| formula | symmetry | functional | remark | enthalpy of formation [eV atom⁻¹] |
|---|---|---|---|---|
| V4ZnC2S | P-6m2 | HSE06 | - | -0.7 |
| NaGaIn2I6 | R-3 | PBEsol | - | -0.7 |
| Sc2O | P-3m1 | LDA | doubtful: it includes the strain energy of another functional's geometry | -2.2 |
| Ba3Mg2Cu2As4 | P-3m1 | r2SCAN | - | -1.0 |